Relaxed structures from a DFT study of the aqueous equilibrium [Pt(NO3)(H2O)3]⁺ + NO3⁻ ⇌ [Pt(NO3)2(H2O)2] + H2O; ligand, in any protonation state: nitrate

They can include metastable forms and fragments. Learned potentials proposed many of the starting structures.

A dissolved species (4 H, 2 N, 8 O and 1 Pt atoms, singlet), relaxed in B3LYP-D4 in a continuum of water:
15
pbc="F F F"
Pt -0.04 -0.002 0.014
O 0.286 -1.994 0.162
N 0.586 -2.661 1.243
O 0.722 -2.075 2.323
O 0.717 -3.869 1.112
O -0.336 1.996 -0.141
N -0.836 2.642 -1.157
O -0.925 3.855 -1.036
O -1.192 2.033 -2.173
O 0.538 0.516 1.907
O -0.692 -0.524 -1.852
H 0.717 -0.343 2.365
H 1.376 1.016 1.906
H 0.02 -0.922 -2.388
H -0.94 0.331 -2.286

A dissolved species (4 H, 2 N, 8 O and 1 Pt atoms, singlet), relaxed in B3LYP-D4 in a continuum of water:
15
pbc="F F F"
Pt 0 -0.021 0.045
O 0.137 -1.898 -0.706
N -0.846 -2.698 -1.016
O -2.019 -2.336 -0.868
O -0.532 -3.796 -1.45
O -0.132 1.846 0.817
N 0.84 2.707 0.949
O 0.535 3.8 1.401
O 1.994 2.402 0.628
O 2.041 -0.158 -0.002
O -2.041 0.111 0.084
H -2.358 -0.747 -0.296
H 2.367 0.744 0.241
H 2.381 -0.775 0.673
H -2.368 0.821 -0.5

A dissolved species (4 H, 2 N, 8 O and 1 Pt atoms, singlet), relaxed in B3LYP-D4 in a continuum of water:
15
pbc="F F F"
Pt 0.103 -0.166 -0.06
O 0.466 1.592 0.885
N 1.517 1.902 1.589
O 1.523 3.017 2.089
O 2.443 1.093 1.725
O -1.563 0.887 -0.54
N -2.629 0.435 -1.137
O -2.699 -0.751 -1.483
O -3.528 1.241 -1.323
O 1.851 -1.109 0.425
O -0.39 -1.911 -1.004
H 1.692 -1.915 0.951
H -1.306 -1.763 -1.351
H 2.334 -0.47 1.008
H 0.185 -2.081 -1.774

A dissolved species (4 H, 2 N, 8 O and 1 Pt atoms, singlet), relaxed in B3LYP-D4 in a continuum of water:
15
pbc="F F F"
Pt 0.058 0.198 0.041
O -0.762 -0.915 -1.443
N -1.345 -0.472 -2.523
O -1.798 -1.319 -3.278
O -1.418 0.743 -2.743
O 0.138 -1.655 0.861
N 0.384 -1.944 2.109
O 0.34 -3.128 2.407
O 0.645 -1.049 2.921
O -0.083 2.022 -0.875
O 0.883 1.221 1.609
H 0.792 2.373 -1.124
H -0.575 1.846 -1.716
H 0.95 0.557 2.341
H 1.791 1.52 1.412

A dissolved species with 12 outer waters (28 H, 2 N, 20 O and 1 Pt atoms, singlet), relaxed in B3LYP-D4 in a continuum of water:
51
pbc="F F F"
Pt -0.624 0.27 1.709
O 0.069 1.55 3.133
N 0.451 1.167 4.317
O 0.766 2.045 5.106
O 0.486 -0.041 4.588
O -1.92 1.741 1.234
N -3.167 1.713 1.661
O -3.534 0.803 2.39
O -3.879 2.634 1.282
O 0.818 -1.138 2.087
O -1.354 -0.904 0.221
H 0.588 -2.044 1.701
H -2.298 -0.66 -0.049
H 0.912 -1.221 3.057
H -0.803 -0.786 -0.63
O 1.371 -0.792 7.237
H 1.071 -0.53 6.345
H 1.281 -1.757 7.249
O -2.23 2.806 -3.106
H -1.786 3.106 -3.914
H -2.282 1.824 -3.193
O 1.39 1.586 -1.368
H 0.672 2.233 -1.141
H 1.905 1.989 -2.105
O 3.693 -4.254 -2.402
H 3.085 -3.619 -1.953
H 4.403 -4.408 -1.762
O 2.901 2.603 -3.449
H 3.293 3.47 -3.256
H 2.385 2.746 -4.258
O 1.922 -2.484 -1.244
H 1.359 -2.915 -0.568
H 2.345 -1.73 -0.76
O -0.003 -0.628 -1.974
H 0.53 0.201 -1.826
H 0.65 -1.365 -1.907
O 2.81 -0.264 0.154
H 2.267 -0.456 0.941
H 2.318 0.448 -0.316
O -2.384 0.056 -3.125
H -1.502 -0.294 -2.852
H -2.62 -0.408 -3.942
O -0.702 3.265 -0.857
H -1.211 2.848 -0.137
H -1.255 3.128 -1.665
O -3.687 -0.221 -0.729
H -3.374 -0.152 -1.664
H -4.347 -0.931 -0.727
O 0.098 -3.266 0.782
H -0.738 -2.854 0.49
H -0.14 -4.111 1.197

A dissolved species (6 H, 1 N, 6 O and 1 Pt atoms, charge +1, singlet), relaxed in B3LYP-D4 in a continuum of water:
14
pbc="F F F"
Pt -0.038 0.054 -0.407
O -0.625 -1.382 0.882
N -0.11 -1.647 2.054
O 0.86 -1.005 2.471
O -0.64 -2.549 2.682
O -1.52 -0.733 -1.586
O 0.375 1.425 -1.872
O 1.496 0.818 0.693
H -2.411 -0.576 -1.218
H -1.53 -0.349 -2.483
H -0.029 2.294 -1.69
H 1.33 1.589 -1.988
H 1.493 0.307 1.542
H 1.349 1.755 0.921

A dissolved species (6 H, 1 N, 6 O and 1 Pt atoms, charge +1, singlet), relaxed in B3LYP-D4 in a continuum of water:
14
pbc="F F F"
Pt -0.023 -0.375 0.148
O -1.249 1.222 0.026
N -0.897 2.473 -0.106
O -1.807 3.285 -0.148
O 0.297 2.783 -0.18
O 1.733 0.583 -0.232
O 1.019 -2.13 0.329
O -1.754 -1.37 0.62
H 1.93 -2.002 0.654
H 2.104 0.328 -1.098
H -1.591 -2.279 0.936
H -2.356 -1.455 -0.143
H 1.096 -2.608 -0.518
H 1.499 1.544 -0.288

A dissolved species (6 H, 1 N, 6 O and 1 Pt atoms, charge +1, singlet), relaxed in B3LYP-D4 in a continuum of water:
14
pbc="F F F"
Pt 0.308 -0.216 -0.151
O -1.591 0.161 -0.718
N -2.323 1.187 -0.375
O -3.452 1.22 -0.838
O -1.868 2.058 0.374
O 0.531 1.338 1.144
O 0.149 -1.753 -1.5
O 2.232 -0.782 0.266
H -0.319 1.844 1.091
H 0.627 1.035 2.066
H -0.383 -2.493 -1.152
H 1.014 -2.136 -1.74
H 2.797 -0.033 0.538
H 2.277 -1.431 0.993

A dissolved species (6 H, 1 N, 6 O and 1 Pt atoms, charge +1, singlet), relaxed in B3LYP-D4 in a continuum of water:
14
pbc="F F F"
Pt 0.163 -0.054 0.289
O -0.704 1.333 -0.891
N -0.948 1.239 -2.172
O -1.518 2.19 -2.681
O -0.606 0.232 -2.802
O 0.621 -1.405 -1.163
O -0.218 1.313 1.768
O 0.998 -1.377 1.61
H 0.199 -1.058 -1.99
H 0.234 -2.281 -0.981
H -1.053 1.127 2.238
H 0.479 1.324 2.45
H 0.466 -1.481 2.422
H 1.888 -1.102 1.903

A dissolved species (6 H, 1 N, 6 O and 1 Pt atoms, charge +1, singlet), relaxed in B3LYP-D4 in a continuum of water:
14
pbc="F F F"
Pt 0.194 -0.055 0.291
O -0.657 1.346 -0.885
N -0.928 1.246 -2.16
O -1.491 2.203 -2.666
O -0.615 0.229 -2.788
O 0.641 -1.405 -1.165
O -0.167 1.316 1.771
O 1.021 -1.386 1.608
H 0.205 -1.063 -1.985
H 0.262 -2.283 -0.975
H -1.112 1.359 2.012
H 0.314 1.119 2.597
H 0.453 -1.548 2.385
H 1.879 -1.078 1.959

A dissolved species (6 H, 1 N, 6 O and 1 Pt atoms, charge +1, singlet), relaxed in B3LYP-D4 in a continuum of water:
14
pbc="F F F"
Pt 0.137 -0.062 0.3
O -0.756 1.312 -0.877
N -0.964 1.232 -2.165
O -1.55 2.174 -2.674
O -0.575 0.247 -2.802
O 0.592 -1.417 -1.149
O -0.24 1.307 1.778
O 0.985 -1.374 1.626
H 0.2 -1.052 -1.983
H 0.172 -2.281 -0.984
H -1.066 1.115 2.261
H 0.466 1.332 2.45
H 0.645 -1.267 2.534
H 1.953 -1.266 1.686

A dissolved species with 12 outer waters (30 H, 1 N, 18 O and 1 Pt atoms, charge +1, singlet), relaxed in B3LYP-D4 in a continuum of water:
50
pbc="F F F"
Pt 0.69 0.398 -0.663
O 1.55 1.12 -2.349
N 0.829 1.481 -3.375
O 1.439 1.916 -4.344
O -0.401 1.375 -3.336
O 0.698 -1.468 -1.491
O 0.776 2.269 0.138
O -0.1 -0.357 1.054
H 0.007 -1.554 -2.216
H 0.575 -2.24 -0.834
H -0.16 2.623 0.262
H 1.213 2.198 1.042
H -0.636 0.315 1.6
H 0.644 -0.668 1.661
O 3.52 -1.857 -1.545
H 3.939 -0.985 -1.614
H 2.571 -1.69 -1.721
O 0.619 -3.494 0.097
H -0.111 -3.536 0.759
H 1.458 -3.37 0.591
O 3.154 -2.747 1.011
H 3.884 -3.31 1.309
H 3.406 -2.414 0.111
O -1.745 2.949 0.38
H -2.092 3.864 0.243
H -2.174 2.358 -0.29
O 1.942 -0.926 2.574
H 1.758 -1.333 3.434
H 2.48 -1.588 2.063
O 1.991 1.882 2.447
H 2.894 2.234 2.457
H 2.09 0.906 2.523
O -1.493 1.296 2.486
H -1.716 1.998 1.824
H -2.339 0.894 2.733
O -2.678 1.098 -1.41
H -1.879 1.069 -1.966
H -2.674 0.239 -0.936
O -2.679 5.498 -0.015
H -2.02 6.177 0.203
H -3.444 5.715 0.543
O -1.059 -1.506 -3.454
H -1.954 -1.791 -3.209
H -1.129 -0.544 -3.589
O -1.656 -3.635 1.679
H -2.145 -2.941 1.191
H -1.594 -3.302 2.587
O -2.444 -1.468 -0.064
H -2.228 -1.96 -0.872
H -1.575 -1.187 0.289

A dissolved species (4 H, 2 N, 8 O and 1 Pt atoms, singlet), relaxed in B3LYP-D4 in a continuum of water:
15
pbc="F F F"
Pt -0.06 0.042 -0.007
O -0.677 -0.586 1.816
N -1.473 -1.585 2.078
O -1.71 -1.792 3.259
O -1.948 -2.266 1.161
O 0.566 0.662 -1.831
N 1.293 1.71 -2.103
O 1.677 2.459 -1.197
O 1.558 1.893 -3.281
O 0.798 1.533 1.1
O -0.98 -1.404 -1.122
H -0.333 -1.977 -1.576
H 1.463 1.188 1.725
H -1.457 -1.97 -0.464
H 1.284 2.092 0.442

A dissolved species (4 H, 2 N, 8 O and 1 Pt atoms, singlet), relaxed in B3LYP-D4 in a continuum of water:
15
pbc="F F F"
Pt -0.133 -0.018 0.112
O -1.274 -0.801 -1.366
N -1.285 -2.038 -1.78
O -0.581 -2.891 -1.226
O -2.02 -2.285 -2.724
O 0.989 0.763 1.606
N 1.234 2.026 1.825
O 1.994 2.276 2.748
O 0.708 2.897 1.123
O 0.665 -1.77 0.802
O -0.984 1.732 -0.521
H 0.389 -2.456 0.144
H 1.64 -1.747 0.803
H -0.873 1.868 -1.481
H -0.469 2.444 -0.066

A dissolved species (4 H, 2 N, 8 O and 1 Pt atoms, singlet), relaxed in B3LYP-D4 in a continuum of water:
15
pbc="F F F"
Pt 0.049 0.176 -0.093
O 0.879 -1.615 0.376
N 2.111 -1.986 0.166
O 2.92 -1.21 -0.357
O 2.4 -3.121 0.513
O -1.582 -0.853 0.535
N -2.762 -0.361 0.788
O -3.601 -1.151 1.192
O -2.989 0.844 0.62
O -0.883 1.952 -0.487
O 1.744 1.104 -0.763
H 2.001 1.849 -0.189
H -1.811 1.826 -0.165
H 2.458 0.42 -0.689
H -0.934 2.123 -1.447

A dissolved species with 12 outer waters (28 H, 2 N, 20 O and 1 Pt atoms, singlet), relaxed in B3LYP-D4 in a continuum of water:
51
pbc="F F F"
Pt 0.667 -0.913 -1.006
O 0.656 -2.947 -0.866
N 1.618 -3.711 -0.456
O 2.709 -3.219 -0.123
O 1.394 -4.913 -0.42
O -1.253 -1.136 -1.616
N -2.227 -1.127 -0.737
O -3.362 -1.173 -1.187
O -1.961 -1.082 0.463
O 0.517 1.098 -1.167
O 2.624 -0.587 -0.535
H 2.668 0.039 0.283
H -0.447 1.414 -1.012
H 2.983 -1.462 -0.263
H 0.777 1.374 -2.095
O -2.69 2.814 -3.2
H -2.208 2.038 -3.583
H -2.224 3.593 -3.539
O -3.18 -0.532 4.766
H -3.493 -1.436 4.922
H -2.192 -0.601 4.742
O -3.762 0.418 2.255
H -3.586 0.04 3.153
H -3.301 -0.181 1.639
O 3.566 0.198 -3.121
H 3.373 -0.044 -2.191
H 4.381 0.723 -3.082
O -1.893 1.832 -0.769
H -2.023 2.31 0.078
H -2.238 2.376 -1.514
O -0.053 0.613 2.133
H -0.398 -0.011 1.47
H -0.675 1.379 2.09
O -0.455 -0.637 4.551
H -0.272 -0.169 3.699
H 0.011 -0.122 5.227
O 1.295 1.579 -3.648
H 2.175 1.125 -3.568
H 1.483 2.494 -3.908
O 4.713 -5.092 0.826
H 5.462 -4.534 1.081
H 4.037 -4.463 0.508
O 2.578 0.928 1.527
H 1.614 0.902 1.767
H 2.766 1.852 1.301
O -2.06 2.483 1.887
H -2.232 3.262 2.436
H -2.767 1.817 2.107
O -1.318 0.565 -4.038
H -0.384 0.858 -3.994
H -1.416 -0.033 -3.274
